Computed values

TiTaRu2 (space group P4/mmm) by DFT (PBEsol) → lattice parameter a 3.064 Å, unit-cell parameter c 6.300 Å, ρ_calc 12.10 g/cm³, average nearest-neighbour interatomic distance 2.660 Å